{"compound": "monoclinic La6Ge3SeS2", "space_group": "C2/m", "method": "r²SCAN+rVV10", "solar absorptance of an opaque sample [%]": 63, "visible light transmittance of a 10 nm film [%]": 50, "width of the hyperbolic region [eV]": 0.00, "⟨ε2^inter⟩ (800–2500 nm)": 15}